First-principles data

transition-state theory on optB88-vdW//r²SCAN+rVV10 predicts that the reaction MoCl5 → MoCl4* + Cl* at a full inhibitor layer of 1,2-ethanedithiol (bound by ethanedithiol + OH* → C2H5S2* + H2O; 2.7 per nm²) on OH-terminated amorphous Al2O3 (7.2 OH nm⁻²) (1.11 nm² slab cell, gas phase at 10 Pa) (remark: not checked against measurements; from a constrained structure, not a true saddle; one patch of a glass that a learned potential made; the slab has a lower form; with estimated vibrations) has a log10[k(400 °C)/s⁻¹] for the adsorbed precursor state reacting of 2.7.
r²SCAN+rVV10 predicts that the reaction MoH2(C5H5)* + H2 → MoH3* + CpH on methylated amorphous SiO2 (a model of SiOCH), with 2.8 Si-CH3 and 1.4 OH per nm², carrying the product of O-H* + MoCp2H2 → O-MoH2(C5H5)* + CpH (1.45 nm² cell) (remark: not checked against measurements; one patch of a glass that a learned potential made; the slab may have a lower form) has a reaction energy between isolated reactants and isolated products of 2.92 eV.
rev-vdW-DF2//r²SCAN+rVV10 predicts that MoCl5 adsorbed on a full inhibitor layer of octylphosphonic acid (bound by OctPO3H2 → PC8H18O3* + ½ H2; 5.9 per nm²), less one molecule per cell, on clean Mo(110) (supercell area of 1.54 nm²) (remark: not checked against measurements; the adsorbed precursor is ionized, so this holds only at about one per cell; the reference layer relaxed to a lower form) has a molecular adsorption energy (negative if bound) of -1.38 eV.
transition-state theory on rev-vdW-DF2//r²SCAN+rVV10 predicts that the reaction SiH2(NEt2)2 → C8H21N2Si* + H* (by C-H scission; SiH2(NEt2)2 = bis(diethylamino)silane) at a full inhibitor layer of butanethiol (bound by BuSH → C4H9S* + ½ H2; 6.1 per nm²) on clean Cu(111) (1.48 nm² slab cell, gas phase at 10 Pa) (remark: not checked against measurements; a surface atom is drawn up, over an unknown barrier; from a constrained structure, not a true saddle; with estimated vibrations) has an Arrhenius parameter Ea for the rate constant from the adsorbed state at 250 °C of 3.26 eV, a log10[k(250 °C)/s⁻¹] for the adsorbed precursor state reacting of -19.2 and a log10 of the reaction probability at 250 °C of -35.0.
transition-state theory on ωB97M-V//r²SCAN+rVV10 gives tris(methylcyclopentadienyl)yttrium adsorbed on a full inhibitor layer of aniline (bound by aniline + OH* → C6H6N* + H2O; 4.2 per nm²) on OH-terminated amorphous HfO2 (6.7 OH nm⁻²) (supercell area of 1.19 nm²) (remark: not checked against measurements; one patch of a glass that a learned potential made; with estimated vibrations) an Arrhenius parameter Ea of molecular desorption at 250 °C of 0.91 eV, a log10 of the rate constant for non-dissociative desorption in s⁻¹ at 150 °C of 7.4, a log10 of the rate constant for non-dissociative desorption in s⁻¹ at 250 °C of 9.5 and a log10 of the rate constant for non-dissociative desorption in s⁻¹ at 350 °C of 10.9.
r²SCAN+rVV10 gives the reaction [C4H9S]* + Hf(NMe2)4 → NMe2* + [C4H9S]Hf(NMe2)3 (Hf(NMe2)4 = tetrakis(dimethylamido)hafnium) at a full inhibitor layer of butanethiol (bound by BuSH → C4H9S* + H*; 3.6 per nm²) on bare CoSi2(111), ending in a Si-Co-Si trilayer (1.10 nm² cell) (remark: not checked against measurements; a higher saddle may lie on the way; from a constrained structure, not a true saddle; the true top may be higher) an energy of the transition state with respect to the separated reactants of 2.65 eV and a reaction barrier from the adsorbed state of 3.50 eV.
optB88-vdW//r²SCAN+rVV10 gives the reaction [C2H5S]* + MoCl5 → Cl* + [C2H5S]MoCl4* at a full inhibitor layer of diethyl disulfide (bound by Et2S2 → 2 C2H5S*; 2.8 per nm²) on TiN (100), bare (supercell area of 1.78 nm²) (remark: not checked against measurements; the top may be a constrained point on the way into the layer) an energy of the transition state with respect to the separated reactants of -0.82 eV.
transition-state theory on r²SCAN+rVV10 gives tris(dimethylamino)silane adsorbed on a full inhibitor layer of aniline (bound by aniline → C6H6N* + ½ H2; 2.7 per nm²), less one molecule per cell, on clean W(110) (supercell area of 1.48 nm²) (remark: not checked against measurements; with estimated vibrations) an Arrhenius parameter Ea of molecular desorption at 250 °C of 1.00 eV, a log₁₀ of the Arrhenius prefactor for desorption of the intact molecule, in s⁻¹, at 250 °C of 18.3, a log10 of the rate constant for non-dissociative desorption in s⁻¹ at 150 °C of 6.5, a log10 of the rate constant for non-dissociative desorption in s⁻¹ at 250 °C of 8.7 and a log10 of the rate constant for non-dissociative desorption in s⁻¹ at 350 °C of 10.3.